First-principles data

Task: estimate the r2SCAN with independent particles and HSE06's gap result for TlZnF₃ (Pm-3m, No. 221) (gap: HSE06, wavelength: 589, thickness: 500).
Answer: spread in the absorption edge across light polarizations 0.00 eV, linear absorption coefficient at a wavelength of 589 nm 0.00 per μm, independent-particle electronic dielectric constant 3.33 and V_d 33.7

Q: What does r²SCAN give for ZrPdP (Pnma, No. 62)?
A: The formation energy is -1.16 eV per atom.

Task: estimate the DFT code (r2SCAN) result for a sample of MoS₂ with 10^18.5 P and 10^16.6 O dopant atoms per cubic centimeter that was grown at 1100 °C (anion share 0.55, hydrogen pressure 10^−4 bar) before annealing at 600 °C (remark: hydrogen from H2 or its compound with the anion, whichever gives it the lower chemical potential).
Answer: log₁₀(p/cm⁻³) 17.95, thermal ionisation energy of the acceptor 0.109 eV and supersaturation (μ − μ_sat) -0.304 eV

Task: estimate the PBE result for the (11-20) surface of CsTa₃Se₆ (P-31m, No. 162) (remark: perhaps lowered by a distortion).
Answer: surface energy 0.21 J m⁻²

Q: What does r²SCAN give for LiCuNb₂S₄ (R-3m, No. 166)?
A: The signed distance to the hull of all other phases (positive above) is 61 meV/atom.

Q: What does r²SCAN give for ZnBe₂O₃ (Cmc2₁, No. 36)?
A: The shear elastic modulus is 107 GPa and the elastic modulus is 271 GPa.

Task: estimate the r²SCAN result for hydrogen in an interstitial position in ThIr₂B₂C (I4/mmm, No. 139).
Answer: binding energy E_b of one inserted H atom -0.88 eV, relaxation volume of one H interstitial 2.5 Å³ and net spin moment change of the simulation cell after inserting one hydrogen atom 0.00 μ_B

Task: estimate the VASP (PBE) result for a 1.4 µm thick Al₃GaAs₄ layer with a doping concentration of 2 × 10¹⁶ cm⁻³.
Answer: V_BR 39.6 V, log10 of the tunneling current at the breakdown voltage -14.2 A/cm² and field strength for a hole impact ionisation rate of 10⁴ per cm 0.408 MV/cm

Task: estimate the VASP (PBEsol with hybrid band edges) result for aluminum-doped 4H-SiC with a doping concentration of 10^17.7 cm⁻³, annealed at 1200 °C after growth at 1550 °C, an anion share of 0.5 and a hydrogen pressure of 10^−1 bar (remark: hydrogen from H2 or its compound with the anion, whichever gives it the lower chemical potential).
Answer: log₁₀(p/cm⁻³) 15.69, log10 of the compensating charge concentration in cm⁻³ 13.34, solid solubility as log10(atoms/cm³) 19.24 and supersaturation (μ − μ_sat) -1.02 eV

Q: What does r2SCAN+rVV10 give for LiGeBO4 (I-4)?
A: The CBM effective mass is 0.59 m_0.

Task: estimate the r2SCAN+D4 result for ThTeF₂ (P4/nmm, No. 129).
Answer: atomic volume 22.8 A^3/atom

As measured, K2PbBe2F8 (R-3m) has a density of 4.29 g/cm³ (palmierite type, X-ray diffraction).
Task: estimate the r²SCAN result for K₂PbBe₂F₈ (R-3m, No. 166).
Answer: ρ_calc 4.39 g/cm3, signed distance to the hull of all other phases (positive above) -11 meV/atom and cohesive energy (E_coh) 4.69 eV per atom

Q: What does RPBE give for the (001) surface of Ba2Zn (I4/mmm)?
A: The RPBE adsorption energy of N is -0.04 eV.

Task: estimate the r²SCAN result for Ni₃RhSb₈ (P2/m, No. 10).
Answer: formation energy -0.26 eV per atom

Task: estimate the HSE06 result for LuTaO₄ (I4₁/a, No. 88).
Answer: calculated electronic band gap 6.03 eV

Q: What does PBE give for CsCl-type LaTl (Pm-3m)?
A: The formation energy is -0.42 eV per atom.

Q: What does r2SCAN+rVV10 give for the (100) surface of Lu3InSe6 (Fdd2)?
A: The surface energy is 0.57 J m⁻².

Q: What does r²SCAN give for Chevrel-phase YMo₆Se₈?
A: The formation energy is -0.84 eV per atom.

Q: What does r²SCAN give for PbFCl-type CaHCl (P4/nmm, No. 129)?
A: The self-trapping energy E_ST of a hole is 0.99 eV and the energy of the self-trapped hole level above the valence band maximum is 3.58 eV.

Measurements on PbTiO3 (P4mm) find an ionisation energy of 6.9 eV (valence band maximum relative to vacuum).
Q: What does band alignment in G0W0 (on r2SCAN's bands) give for the (100) surface of tetragonal PbTiO₃ (P4mm, No. 99)?
A: The IP (G0W0) is 6.11 eV and the electron affinity χ of the lowest-energy surface from G_0W_0 is 2.78 eV.

Q: What does HSE (25% exact exchange in Si, 33% in Ge) give for germanium doped with 10^20.5 gallium atoms/cm³ and 10^20.15 antimony atoms/cm³ at a growth temperature of 900 °C?
A: The thermal ionisation energy of the acceptor is 0.00983 eV.

Task: estimate the r2SCAN+rVV10 result for YIr₃B₂ (P6/mmm, No. 191).
Answer: formation energy -0.74 eV per atom

Q: What does r²SCAN give for KNaBi₂O₆ (R3, No. 146)?
A: The magnetization M is 0.00 μB per atom.

Task: estimate the BEEF-vdW result for BaGd3Pt4 (Pmmn).
Answer: atomic volume 25.4 A^3/atom

Q: What does our DFT code (r2SCAN) give for boron-doped diamond (C) with [B] = 10^19 cm⁻³ grown at 975 °C (remark: in holes, at the solubility limit)?
A: The common logarithm of the doping limit per cubic centimetre is 17.76.

Q: What does VASP (PBE+U) give for Ag(100)|NiO|NiO at −2% strain?
A: The electronic work function φ is 3.58 eV, the energy of ordering is 49.0 meV and the ideal work of adhesion is 0.392 J m⁻².

Q: What does r2SCAN+rVV10 give for CsHf₃Pd₅ (Amm2, No. 38)?
A: The atomic volume is 24.8 A^3/atom.

Task: estimate the DFT code (LDA, charged gate) result for Br|Si5|CCH at +2.1% strain with 16×10¹² holes per cm².
Answer: band gap change due to the Stark effect -26 meV, V_G -2.11 V and capacitive equivalent oxide thickness (CET) 1.39 nm

Q: What does r²SCAN give for MgZrN2 (I41/amd)?
A: The atomic volume is 11.4 A^3/atom.

Task: estimate the r²SCAN result for the (0001) surface of Li₂CuP (P6₃/mmc, No. 194).
Answer: electron work function 1.62 eV

Task: estimate the HSE06 result for MgAs4 (P41212).
Answer: calculated electronic band gap 1.47 eV

When LaPd (Cmcm) is measured, the formation enthalpy is -150 kJ/mol, or -0.79 eV/atom (298 K, high temperature calorimetry).
Task: estimate the r²SCAN result for LaPd (Pnma, No. 62).
Answer: formation energy -0.84 eV per atom